Sn impurity at the fcc Rh Σ9 (221)[1-10] symmetric tilt GB, replacing Rh, 1.15 solute atoms per nm² / LAK + Landauer transport (remark: the same calculation in r2SCAN missed its lab check on pure metals' clean boundaries; may not be converged) / excess specific resistance relative to the clean boundary: 0.058 fΩ m² / specific resistance: 0.455 fΩ m² / mean electron reflection probability: 50.8 % / Landauer conductance divided by cross-sectional area: 1.118 ×10¹⁵ S/m²
H_i in amorphous SnO2, structure 3, 156 atoms per cell / r2SCAN (remark: a learned potential made the glass; not checked against measurements; the RPA puts such levels lower in energy) / level depth EC − ε(+1/-1) with each charge at its own most stable site (charge -1 limited to the hydride form): -1.38 eV / trap depth below EC of the (+1/-1) level, with the energetically preferred site taken for each charge: -0.90 eV
beta-Si3N4 [P63/m, #176], H_i–V_N center, N site with 3 Si ligands, mean bond length 1.73 Å, net spin moment 0 μB when the charge is +2 and 1 μB when it is +1 / HSE06 + one-dimensional multiphonon theory (remark: one charge is never the lowest (negative U); other routes probably dominate; depends on where the coupling is taken; such values missed their lab check badly, and real capture can be far faster) / direct multiphonon-emission cross section for valence-band hole capture at 300 K, q = +1: 2.8e-21 cm² / direct multiphonon-emission cross section for valence-band hole capture at 150 K, q = +1: 1.3e-22 cm² / direct multiphonon-emission cross section for valence-band hole capture at 450 K, q = +1: 1.4e-20 cm² / nonradiative hole capture coefficient at 300 K, direct multiphonon emission, for a centre initially in charge state +1: 3.3e-14 cm³/s / apparent activation energy Eσ for hole capture at charge +1, from the cross-section near 300 K: 0.11 eV
the aqueous cleavage of the Si-H bond of SiH(NH2)2-H (a cluster model of hydrogen-rich nitride or polysilazane) by F⁻, 3 further explicit waters, etchant at 1 mol/L, associative path / ωB97M-V/C-PCM//B3LYP-D4 (remark: this method missed its lab check) / Gibbs free energy barrier at 25 °C (largest rise from the reactants or any preceding minimum): 82.9 kJ mol⁻¹ / log10 of the pseudo-first-order Eyring rate constant per bond in s⁻¹ at 25 °C and 1 mol/L etchant: -1.7
baddeleyite (ZrO2), N_O–F_O center, charge -1, spin 1/2, on the O site with 4 Zr at a mean 2.21 Å and the O site with 3 Zr at a mean 2.09 Å, about C1 symmetry, nucleus: Zr with 7 O at 2.06 to 2.30 Å, 5.7 Å from the atom with the most spin / r2SCAN on HSE06 geometries (remark: hardly checked against measurements for such a metal; much of the isotropic part may be the PAW potential's error; the isotropic part is numerically unsure by about 3 MHz; the orbital term is left out, and may be large; the isotropic part lacks core polarization; in a test radical the isotropic part was over 25% off the all-electron value) / isotropic hyperfine parameter a for zirconium-91: -5.40 MHz
substitutional Sc at a top-layer Si site of the Si-terminated tetragonal WSi2(112) surface / BEEF-vdW on rescaled rev-vdW-DF2 geometries (remark: the same calculation in rev-vdW-DF2 missed its lab check on pure metals) / substitution energy E_sub (Sc on the Si site, elemental solid reference states): -1.08 eV / energy change on moving the impurity to this site from an equivalent site 4.4 Å below the surface: -2.15 eV
H/Ge(111), reaction GeCl2(g) + H* → GeHCl2* (insertion in a surface bond) at a surface Ge atom, slab model with a 1.25 nm² lateral cell / transition-state theory on HSE06-D3(BJ)//r2SCAN+rVV10 with a CCSD(T) cluster correction (remark: not checked against measurements) / log10 of the reaction rate per free site in s⁻¹ from the gas at 1 Torr and 300 °C: -4.5 / log10 of the reaction rate per free site in s⁻¹ from the gas at 1 Torr and 400 °C: -3.6 / log10 of the reaction rate per free site in s⁻¹ from the gas at 1 Torr and 500 °C: -3.0 / log10 k_ads→TS (k in s⁻¹) at 300 °C: 2.7 / log10 k_ads→TS (k in s⁻¹) at 400 °C: 4.1 / log10 k_ads→TS (k in s⁻¹) at 500 °C: 5.2
In-Zn-O in the amorphous phase (In:Zn at. ratio 1:5), Zn atom (neighbours O at 1.85, 1.97, 2.05 and 2.29 Å; nearest metal Zn at 2.67 Å; 2.03 Å from the defect) at an O vacancy (charge +2; the missing O was bonded to 4 Zn; nearest metals Zn at 1.9 Å, Zn at 2.0 Å, Zn at 2.1 Å, Zn at 2.9 Å and Zn at 3.3 Å) / HSE06 on r2SCAN geometries (remark: such values missed their lab check; a learned potential made the glass; the sign means little, as η is near 1) / zinc-67 quadrupolar coupling C_Q: -40.3 MHz / quadrupole asymmetry parameter η: 0.97
TeH(N(SiMe3)2) + e⁻ → TeH + [N(SiMe3)2]⁺ (rearranged) + 2 e⁻, gas phase, hmds: bis(trimethylsilyl)amido / PBE0-D3(BJ)//ωB97X-D3(BJ) (remark: not checked against measurements) / Eth (thermochemical, 0 K): 7.88 eV
TiB2(0001)/w-Zn0.67Mg0.33O(0001)/TiB2(0001) junction in short circuit with B termination of both electrodes, 8 cation planes thick, ordered alloy with zigzag chains of the rarer cation, AlB2-type TiB2 strained to fit the film, abrupt single-domain model, at the interface that the polarization points toward / r2SCAN+rVV10 (remark: not checked against measurements; the electrode is strained by up to 7.3%; an electrode reconstructed) / areal number density of film Zn to electrode B contacts: 7.3 per nm² / minimum d(Zn–B) across the interface (film Zn, electrode B): 2.23 angstrom / mean separation of film Zn and electrode B atoms in contact across the interface: 2.23 angstrom / areal number density of film Mg to electrode B contacts: 11.0 per nm² / minimum d(Mg–B) across the interface (film Mg, electrode B): 2.66 angstrom / mean separation of film Mg and electrode B atoms in contact across the interface: 2.67 angstrom
90° head-to-tail DW on (011) in o-Hf0.5Zr0.5O2 (Pca2_1), a twin that exchanges b and c, by the operation (a,c,-b), cations ordered in planes that alternate along a / PBEsol (remark: not checked against measurements) / DW energy: 563.4 mJ/m² / coherent domain-wall motion barrier per step, with O kept in its cation tetrahedron: 95.3 mJ/m² / change in polarization across the wall, with oxygen staying in its cation tetrahedron: 77.2 μC cm⁻²
single-silanol-terminated (101) surface of α-cristobalite SiO2 with a hydroxyl density of 4.9 nm⁻², etch step (*CH2)2(*O)SiF + H2O(g) → (*CH2)2SiF(OH) + *OH (H2O breaking the Si-O back bond; CH2 in place of two of the site's O neighbours), simulation box with 1.63 nm² in-plane area / HSE06-D3(BJ)//r2SCAN+rVV10 with a CCSD(T) cluster correction (remark: r2SCAN+rVV10 missed its lab check on barriers) / forward barrier from the adsorbed state: 2.04 eV / relative TS energy (separated reactants = 0): 1.40 eV / reverse barrier: 0.98 eV
non-crystalline In–Ga–Zn oxide with [In]:[Ga]:[Zn] = 2:3:1, Ga atom (bonded to 5 O; 2.64 Å from the defect) at an O vacancy holding two H (charge +2; as one H on metal and a hydroxyl; the missing O was bonded to 2 In and 2 Ga; nearest metals Ga at 1.9 Å, Ga at 2.4 Å, In at 2.5 Å, In at 3.0 Å and In at 3.4 Å) / r2SCAN (remark: not checked against measurements; a learned potential made the glass; without the cell's charged background, about 0.2 eV higher per unit of positive charge; with the core hole its sign may differ) / Ga 1s binding energy shift in the initial-state approximation, relative to the Ga mean in the pristine film: 0.52 eV / defect-induced initial-state shift in the Ga 1s binding energy of the same atom: 0.24 eV
MoSi2, step running along the [1-10] direction on the (110) facet, C11b, vicinal (3 3 -2), L_terrace = 11.7 Å, single-height unreconstructed step, PBEsol ground-state termination at intermediate chemical potentials, minimum coordination 5 on Si, Δn(Si) = +1 per period relative to crystal and terraces, at the Mo atom having 9 neighbours inside 3.13 Å / PBEsol / outward displacement from the bulk position normal to the vicinal surface: -0.05 angstrom / mean signed deviation of bond lengths from their bulk values: -1.0 % / centre of gravity of the occupied d states referenced to the Fermi energy: -2.58 eV
SiO2-on-Si3N4 structure, N atom (bonded to 2 Si at 1.68 to 1.72 Å and 1 Al at 1.86 Å; bonded to the added Al; 2.9 Å into the amorphous Si3N4 from the interface) at a Si dangling bond (backed by three N) with Al in place of the Si (charge -1; spin moment 1 μB; 2.1 Å into the amorphous Si3N4 from the interface) in a stack / r2SCAN ΔSCF on HSE06 geometries (remark: atoms' shifts narrowly missed their lab check; one small model of the interface; the mean of any spin-split line) / N 1s XPS peak shift toward higher binding energy from the average position inside the amorphous Si3N4 before the defect is introduced: -1.72 eV
hydroxylated monoclinic HfO2(-111) surface (2.3 terminal OH/nm², 2.3 bridging OH/nm²), Si atom (in H3OSi; bonded to 2 H and O, and to 2 O of the surface) of the adsorbed product of the step O-SiH2(NEt2)* + H2O → O-SiH2(OH)* + HNEt2 (earlier: SiH2(NEt2)2 binds at O-H and loses NEt2 as HNEt2), areal coverage of 0.76 per square nanometer / r2SCAN on r2SCAN+rVV10 geometries (remark: the product may have lower forms) / ground-state Bader charge of Si: 3.01 e / Q_Bader of Si (final state, incl. core-hole charge): 2.70 e / adsorbate Bader electron gain in the core-hole state (overstates charge transfer): 0.49